Calculated properties

In-Zn-O in the amorphous phase (In:Zn at. ratio 1:3), O atom (bonded to 1 In and 2 Zn; 3.64 Å from the defect) at an O vacancy (charge +2; the missing O was bonded to 2 In and 2 Zn; nearest metals In at 2.2 Å, Zn at 2.5 Å, Zn at 2.5 Å, In at 2.7 Å and In at 3.2 Å) / r2SCAN (remark: such values missed their lab check; a learned potential made the glass) / quadrupole coupling C_Q of ¹⁷O 3.75 MHz / field-gradient asymmetry η 0.06
hexagonal Zr6CuBi2 in P-62m, no. 189, r2SCAN-optimized geometry / r2SCAN / ballistic conductance per area (across the (0001) plane) 0.629 ×10¹⁵ S/m² / ballistic conductance per area (across the (10-10) plane) 0.201 ×10¹⁵ S/m² / ballistic conductance per area (across the (11-20) plane) 0.200 ×10¹⁵ S/m² / ballistic conductance per area (across the (10-11) plane) 0.561 ×10¹⁵ S/m²
non-crystalline In2O3, O atom (bonded to 3 In; 3.70 Å from the defect) at an O vacancy (charge 0; the missing O was bonded to 3 In; nearest metals In at 1.9 Å, In at 2.4 Å, In at 3.1 Å, In at 3.7 Å and In at 3.8 Å) / r2SCAN (remark: such values missed their lab check; a learned potential made the glass; the structure isn't a minimum in HSE06; it may ionize in a larger cell; includes a lasting rearrangement of the glass) / quadrupole coupling C_Q of ¹⁷O -4.64 MHz / field-gradient asymmetry η 0.82
W(100) with one top-layer W atom replaced by Sn / rev-vdW-DF2 / height of Sn above the clean surface's top atoms 0.50 Å / displacement of Sn from the lattice site 0.56 Å / distance from Sn to the nearest W 2.98 Å / Bader charge of Sn -0.02 e / largest displacement of a host atom 0.27 Å
reduced-density amorphous InGaZnO4 (ρ = 5.53 g cm⁻³), Ga atom (neighbours O at 1.81, 1.82 and 1.83 Å; H at 1.73 Å; nearest metal Zn at 3.15 Å; 1.73 Å from the defect) at an O vacancy holding two H (charge +1; as two H on metals; the missing O was bonded to 1 Ga and 2 Zn; nearest metals Zn at 1.8 Å, Ga at 2.2 Å, Zn at 2.5 Å, Zn at 3.3 Å and Ga at 3.7 Å) / r2SCAN (remark: a learned potential made the glass; the structure isn't a minimum in HSE06; this method's Ga and In couplings were 30 to 70% too small in two measured radicals; the isotropic part lacks core polarization; this form is never the stable one in HSE06) / isotropic ⁶⁹Ga hyperfine coupling -42.7 MHz / principal ⁶⁹Ga hyperfine value (smallest in size) -18.2 MHz / principal ⁶⁹Ga hyperfine value (middle in size) -54.2 MHz / principal ⁶⁹Ga hyperfine value (largest in size) -55.6 MHz
single Cr atom on free-standing graphene with a C monovacancy whose 3 edge atoms are substituted by N / r²SCAN+rVV10 (remark: this method missed its lab check) / binding energy (at its deepest site, against the free atom, positive if bound) 3.85 eV / energy relative to bulk Cr (at its deepest site) -0.11 eV / energy relative to an adatom on the pristine sheet (at its deepest site) -3.44 eV
Pca2_1 HfO2:Sc with 6.25% Sc on the cation sublattice and 1.56% compensating plus 3.12% uncompensated V_O on the O sublattice, stress-free boundary conditions, one quasirandom Hf30Sc2O61 simulation cell, whole-cell polarization switching that swaps polar and spacer layers / PBEsol (remark: the same calculation in r2SCAN+rVV10 missed its lab check; real films switch at far lower fields) / intrinsic coercive field from the path's steepest slope (forward) 14.9 MV/cm / intrinsic coercive field from the path's steepest slope (backward) 9.6 MV/cm
Y,Ta-codoped polar orthorhombic HfO2 (Pca2₁) with 6.25% Y and 6.25% Ta on the cation sites, (001) thin film under -2% epitaxial strain, equal biaxial, one Hf28Y2Ta2O64 SQS supercell, single-domain, Cartesian 1 along the longest lattice vector of the polar cell, 3 along +P with fluorite as the zero of polarization / r²SCAN+rVV10 / clamped-ion piezoelectric constant e33 0.66 C/m² / internal-strain part of the piezoelectric constant e33 -1.50 C/m² / clamped-ion elastic constant C33 468 GPa